Crystal & System & Method & d_min(H_molecule–Cl_surface) [Å] & net QTAIM (Bader) charge of the adsorbed species [e] \\
\hline
Cl-terminated α-cristobalite SiO₂(101) (4.9 Cl/nm²) & (cyclopentadienyl)tris(dimethylamido)hafnium adsorbed, surface cell area 1.63 nm² & r2SCAN+rVV10 & 2.81 & 0.02 \\